First-principles data

- CaMnRuGe2 (I-4m2), (100)-oriented surface, slab thickness = 8.0 Å: PBEsol specific surface energy 1.65 J m⁻²
- VSnPtS6 (Cm), neutral interstitial vanadium, 27-atom supercell, referenced to the pure elements: rVV10 E_form -1.73 eV
- Zr2AuZn (I4/mmm), In substituting for Zn, 1 in 8: r²SCAN density of electronic states g(E) within roughly 0.4 eV on either side of the Fermi level 0.914 states/eV per atom
- Mn (P63/mmc), (0001)-oriented surface, slab thickness = 4.0 Å: PBEsol+DMFT max. long-lived d moment (PM state) 0.578 μ_B, highest instantaneous on-site magnetic moment of the d electrons 2.200 μ_B, quasiparticle mass renormalization 1.643
- perovskite InCrO3, (100)-oriented surface, slab thickness = 8.0 Å: HISS (remark: not the ground state) highest spin magnetic moment among all atomic sites 2.598 μ_B
- Li3NbO4 (Pmn21), neutral interstitial O (O(i)), 32-atom supercell, referenced to the pure elements: PBEsol E_form 1.05 eV
- CrNi3S4 (P-43m): r²SCAN computed bandgap 0.00 eV
- TaPt2 (Immm), (010)-oriented surface, slab thickness = 9.8 Å: BLYP computed bandgap 0.00 eV